Simulation summary

formula	space group	case	method	electron work function [eV]
(010)-oriented ordered TaAs0.5P0.5 surface	No. 44	10.2 Å slab	RPBE	4.55
intermetallic FeCoNi	-	slab cut parallel to the (010) plane, ~9 Å thick, indexed on the ordered crystal's axes, outermost Fe replaced by Ru	DFT (PBE)	4.92